Calculations on a (110)-oriented film of Hf₂PdPt₃ (~7 Å thick, outermost Pd replaced by Rh) with DFT-HSE06 yield a theoretical band gap of 0.0 eV. With TM, we obtain for orthorhombic Ge₄Mo₂VZr₃ (space group #38) a density of states within about 0.4 eV of the Fermi level of 0.588 states/eV per atom and an energy of mixing from V2MoGe2 and Zr2MoGe2 in the P4/mbm structure of 36.85 meV/atom. With r²SCAN+rVV10, we obtain for the Mn_Rh defect (site 1 of 2) in tetragonal IrRh₃ (space group #139) (site fraction 1/24) (remark: doubtful) a substitution energy of -0.9 eV. With DFT-r2SCAN, we obtain for the Hf_Zr defect in cubic NbV₄Zr (space group #216) (site fraction 1/4) a density of states within about 0.4 eV of the Fermi level of 1.592 states/eV per atom. With DFT-r2SCAN, we obtain for tetragonal Hf₂Si₂Ti (space group #127) a density of states within about 0.4 eV of the Fermi level of 0.722 states/eV per atom. Calculations on Al substituting for Ge in BaSrPtGe (space group R3m) (1 in 7) with optB88-vdW yield a density of states within about 0.4 eV of the Fermi level of 0.796 states/eV per atom. With PBEsol+DMFT, we obtain for tetragonal CoCrV₂ (space group #123) a largest lasting moment of a d shell in the paramagnet of 0.429 μB and a largest instantaneous moment of a d shell of 1.865 μB. Calculations on a (101̄0) slab of hexagonal MgPdY (space group #189) (12.8 Å slab) with GAM yield a density of states within about 0.2 eV of the Fermi level of 0.923 states/eV per atom. With DFT-PBEsol, we obtain for rhombohedral CaCu₃GeO₁₂Si₃ (space group #148) (remark: doubtful) a mean electron mass of 5.04 m_e. With DFT-r2SCAN, we obtain for a (001) slab of tetragonal SeZn (space group #136) (12.0 Å slab) a theoretical band gap of 2.4 eV. Measurements on bulk SeZn (F-43m) find a band gap of 2.58 eV (298 K). With HSE12s, we obtain for orthorhombic S₂Se₂UZr (space group #31) a largest spin moment on one atom of 1.853 μB. Calculations on a (110) slab of tetragonal AuBa₂La (space group #99) (5.5 Å slab) with DFT-HSE06 yield a density of states within about 0.2 eV of the Fermi level of 1.045 states/eV per atom. Calculations on Ga substituting for Pt in Cs2PtCl4 (space group P4/mmm) (1 in 4) with DD-RSH-CAM yield a theoretical gap between filled and empty levels of 3.218 eV, a net spin moment of the cell of 1 μB and a largest spin moment on one atom of 0.343 μB. Calculations on monoclinic AuPd₈Sn₂ (space group #12) with DFT-r2SCAN yield a lattice constant a of 14.16 Å, a lattice constant b of 4.103 Å, a lattice constant c of 6.473 Å, a density of 12.04 g/cm³, a mean distance to the nearest neighbour of 2.686 Å and a β of the conventional cell of 109.5 °. With DFT-HSE06, we obtain for a (001) slab of monoclinic AuPd₃Sn (space group #15) (6.9 Å slab) a density of states within about 0.2 eV of the Fermi level of 0.357 states/eV per atom. Calculations on the (101) surface of CaNi4Si2 (space group I4/mcm) (7.6 Å film) with DFT-PBEsol yield a density of states within about 0.2 eV of the Fermi level of 0.614 states/eV per atom. With DFT-HSE06, we obtain for a (100) slab of tetragonal Cs₂HgSnTe₄ (space group #121) (13.5 Å slab) an ionization energy of 5.6 eV. With AM05, we obtain for monoclinic CdHg₃SSeTe₂ (space group #6) (remark: doubtful: it includes the strain energy of another functional's geometry) an energy of mixing from Hg3CdSe2Te2 and Hg3CdS2Te2 in the R3m structure of -0.355 meV/atom. Calculations on a (112̄0) slab of rhombohedral Ag₂Al₂Cu (space group #160) (4.3 Å slab) with r²SCAN+rVV10 (remark: doubtful) yield a density of states within about 0.2 eV of the Fermi level of 0.478 states/eV per atom. With DFT-r2SCAN, we obtain for the neutral Mn_Au defect in cubic Au₂GaMn (space group #225) (32-atom cell, chemical potentials of the pure elements) a defect formation energy of 0.3 eV. Calculations on monoclinic Au₈GeSb₄SiSn₂ (space group #12) with optB88-vdW yield a density of states within about 0.4 eV of the Fermi level of 0.411 states/eV per atom. With GAM, we obtain for As substituting for P in BaCu2P4 (space group Fddd) (1 in 24) a density of states within about 0.4 eV of the Fermi level of 0.147 states/eV per atom. With vdW-DF, we obtain for a (100) slab of monoclinic In₈Sn₃ (space group #12) (5.1 Å slab) a work function of 3.9 eV. Calculations on rhombohedral CGe₂Si₇ (space group #160) with DFT-r2SCAN yield a theoretical band gap of 0.0 eV. Calculations on the In_Sn defect in trigonal NbS₂Se₂Sn (space group #164) (site fraction 1/4) with optB88-vdW yield a density of states within about 0.4 eV of the Fermi level of 0.428 states/eV per atom. Calculations on tetragonal Cu₃HfTi (space group #129) with MACE-MPA-0 (machine-learned potential) yield an elastic constant C44 of 63.14 GPa and a Poisson's ratio (Hill average) of 0.343. With SCAN+rVV10, we obtain for As substituting for N (6-fold site) in Y4TaN5 (space group I4) (1 in 20) (remark: doubtful: it includes the strain energy of another functional's geometry) a substitution energy of 3.6 eV. Calculations on the neutral V_N defect (next to 6 Sc) in rhombohedral GaInN₄Sc₂ (space group #160) (32-atom cell, chemical potentials of the pure elements) with MACE-MPA-0 (machine-learned potential) yield a defect formation energy of 4.0 eV. With MACE-MPA-0 (machine-learned potential), we obtain for tetragonal HfPd₂Sr (space group #123) an elastic constant C44 of 25.40 GPa, a Poisson's ratio (Hill average) of 0.288, a longitudinal speed of sound in a polycrystal of 3.489 km/s, a transverse speed of sound in a polycrystal of 1.904 km/s and an elastic Debye temperature of 225.5 K. With DFT-PBEsol, we obtain for tetragonal AuCa₂Ga (space group #123) a bulk modulus of 48 GPa. With DFT-r2SCAN, we obtain for the neutral Ni_Co defect in tetragonal CoCuNi₂ (space group #123) (32-atom cell, chemical potentials of the pure elements) a defect formation energy of 0.1 eV. With r²SCAN+SOC, we obtain for a neutral H interstitial in Ca2RhPt3 (space group R-3m) (24-atom cell) a density of states within about 0.4 eV of the Fermi level of 0.501 states/eV per atom.